{"formula": "CH2CHCCH_ad → CHCHCCH_ad + H_ad on IrSi (011) (Si-terminated, axes b < a < c)", "xc": "optB88-vdW//rev-vdW-DF2", "remark": "the same calculation in rev-vdW-DF2 missed its lab check", "E_TS − E_IS, with the adsorbed reactant as initial state [eV]": 0.73, "E_TS relative to the gas-phase reactant [eV]": -1.81}
{"formula": "Al(C2H5)3Cl(a) → Al(C2H5)3(a) + Cl(a) on RhAl(110)-Al/Rh", "xc": "RPBE//rev-vdW-DF2", "remark": "the barrier may be too low, as DFT didn't follow the whole path", "E_TS − E_IS, with the adsorbed reactant as initial state [eV]": 0.33}
{"formula": "the reaction cyclo[CH2CH2CH2CH2CH2CH2CHCH]* → cyclo[CH2CH2CH2CHCH2CH2CHCH]* + H* on Ir(211)", "xc": "RPBE//rev-vdW-DF2", "E_TS − E_IS, with the adsorbed reactant as initial state [eV]": 1.13, "E_TS relative to the gas-phase reactant [eV]": 0.01}
{"formula": "dissociation of adsorbed Mo(C2H5)I3 into adsorbed Mo(C2H4)I3 and H on Mo(110)", "xc": "rev-vdW-DF2", "remark": "this method missed its lab check", "E_TS − E_IS, with the adsorbed reactant as initial state [eV]": 0.67}